Computed values

With r2SCAN meta-GGA, we obtain for SrPdAuAg in I-4m2 (on the lattice of CaPdAuAg) a (ρλ)_ab of 17.38 10⁻¹⁶ Ω m² and an out-of-plane (c-axis) ρλ product of 16.95 10⁻¹⁶ Ω m².
Calculations on hexagonal Au5Se in P-62m with DFT (PBEsol) yield a (ρλ)_ab of 40.90 10⁻¹⁶ Ω m², an out-of-plane (c-axis) ρλ product of 14.32 10⁻¹⁶ Ω m², a Poisson's ratio (Hill) of 0.429, a longitudinal sound velocity v_l (polycrystalline) of 3.261 km s⁻¹, a polycrystalline transverse sound velocity of 1.151 km s⁻¹ and a Θ_D (elastic) of 150.2 K.
With r2SCAN meta-GGA, we obtain for tetragonal La2AsSe in P4/mmm a (ρλ)_ab of 20.82 10⁻¹⁶ Ω m² and an out-of-plane (c-axis) ρλ product of 20.97 10⁻¹⁶ Ω m².
Calculations on RhPt in P4/nmm with DFT (PBEsol) yield a (ρλ)_ab of 3.921 10⁻¹⁶ Ω m² and an out-of-plane (c-axis) ρλ product of 5.480 10⁻¹⁶ Ω m².
Calculations on tetragonal HfNb3 in P4/mmm with DFT (PBEsol) yield a (ρλ)_ab of 4.652 10⁻¹⁶ Ω m² and an out-of-plane (c-axis) ρλ product of 4.179 10⁻¹⁶ Ω m².
With DFT (PBEsol), we obtain for tetragonal CuRh2Zn in I-4m2 (lattice parameters set to IrRh2Zn values) a (ρλ)_ab of 10.47 10⁻¹⁶ Ω m² and an out-of-plane (c-axis) ρλ product of 12.78 10⁻¹⁶ Ω m².
Calculations on trigonal Sc2HfAu2 in P-3m1 with DFT (PBEsol) yield a (ρλ)_ab of 15.78 10⁻¹⁶ Ω m², an out-of-plane (c-axis) ρλ product of 26.69 10⁻¹⁶ Ω m², a Poisson's ratio (Hill) of 0.391, a longitudinal sound velocity v_l (polycrystalline) of 3.674 km s⁻¹, a polycrystalline transverse sound velocity of 1.556 km s⁻¹ and a Θ_D (elastic) of 188.6 K.
With r2SCAN meta-GGA, we obtain for tetragonal HfAu2In in P4/mmm a (ρλ)_ab of 9.686 10⁻¹⁶ Ω m² and an out-of-plane (c-axis) ρλ product of 13.21 10⁻¹⁶ Ω m².